Simulation summary

rev-vdW-DF2 predicts that atomic fluorine on Ru(101̄0) (F coverage 1.4 atoms/nm², lowest-energy site) has a F height above the topmost atoms of the clean surface of 1.71 Å, a d_min(F–Ru) of 2.12 Å and a F Bader charge of -0.62 e.

rev-vdW-DF2 predicts that F adsorbed on Si-terminated TaSi₂(101̄2) (weakest-bound of 5 F_ads per cell (4.9 nm⁻²), lowest-energy site, the rest coadsorbed) has a F height above the topmost atoms of the clean surface of 1.71 Å, a d_min(F–Si) of 1.64 Å, a d(F–F) to the nearest other atom of the adlayer of 3.89 Å and a F Bader charge of -0.84 e.

rev-vdW-DF2 predicts that an interstitial F atom beneath the Mo(111) surface (adsorbate density 5.8 F nm⁻² (3/cell), lowest-energy position of the weakest-bound atom for depths from 2.15 to 4.3 Å, remaining adsorbates on the surface) has a F height above the topmost atoms of the clean surface of -3.66 Å, a d_min(F–Mo) of 2.04 Å, a d(F–F) to the nearest other atom of the adlayer of 5.86 Å and a F Bader charge of -0.81 e.